Computed values

Task: estimate the PBEsol result for SrCaO2 [R-3m] (-2% biaxial strain in the (0001) plane).
Answer: effective mass of electrons 0.51 m_0

Task: estimate the r2SCAN result for Cd2Sn2SiO8 [C2/m] (at 5 gigapascals).
Answer: effective mass of electrons 0.25 m_0

Q: What does PBEsol give for Cs2BaPb2Te4 [C2/m]?
A: The effective mass of electrons is 0.25 m_0.

Task: estimate the r2SCAN+rVV10 result for K3LuH2F4 [C2/m] (remark: doubtful).
Answer: effective mass of electrons 1.53 m_0

Q: What does r2SCAN+D3(BJ) give for C6H6BrN [P2_1/m] (remark: doubtful)?
A: The effective mass of electrons is 4.23 m_0.

Q: What does PBEsol give for CaPb2Hf3O9 [Cmmm]?
A: The effective mass of electrons is 0.56 m_0.

Task: estimate the PBEsol+D3(BJ) result for In5Ga3Se8 [P3m1].
Answer: effective mass of electrons 0.09 m_0

Q: What does TASK give for α-rhombohedral boron?
A: The effective mass of electrons is 0.55 m_0.
Measurements on B (β-rhombohedral, R-3m) find an electron mass of 4.5 m_e.

Task: estimate the HSE06+D3(BJ) result for C4H6O2 [Fdd2].
Answer: effective mass of electrons 1.61 m_0

Task: estimate the r2SCAN result for Zn3TlInSe6 [R3].
Answer: effective mass of electrons 0.12 m_0

Q: What does r2SCAN give for KZnInCl6 [P312]?
A: The effective mass of electrons is 0.72 m_0.

Task: estimate the SCAN+rVV10 result for Ba4PbO5 [I4/m] (remark: doubtful).
Answer: effective mass of electrons 0.60 m_0